Simulation summary

Compound, System, Functional, Remark, Result
BBB(ads) → B2(ads) + B(ads) on NiSi(111) with mixed Ni/Si termination, -, r²SCAN+rVV10//rev-vdW-DF2, not checked against measurements; the surface itself rearranges, "surface reaction energy ΔE, each adsorbate in its own cell -0.29 eV"
reaction Ti(N(CH3)2)2(NH2)Cl* → Ti(N(CH3)2)2(HCl)(NH)* on N/Ti-terminated TiN(100), -, RPBE//rev-vdW-DF2, this method puts whole depositions too far uphill, "surface reaction energy ΔE, each adsorbate in its own cell 2.13 eV"
hydrogenated amorphous silicon carbide (SiC:H) with 42% H (modelled as Si40C44H60), "reaction Si-H + NH3 → Si-NH2 + H2 of one molecule with one Si-H bond, at one 1.49 Å bond picked as typical, with the attacked Si bonded to 2 H and 2 C, and the leaving H to 1 Si", r²SCAN on r²SCAN+rVV10 geometries, the same calculation in r2SCAN+rVV10 missed its lab check on reaction energies; the glass is a bond-switching model, "reaction energy E_rxn (w.r.t. the isolated molecule and bare glass, by-product outgassed, negative if downhill) 0.12 eV"
WO(CH₃)F₃* + H* -> WOF₃* + CH₄* on W (110), -, RPBE//rev-vdW-DF2, this method puts whole depositions too far uphill, "surface reaction energy ΔE, each adsorbate in its own cell -0.83 eV"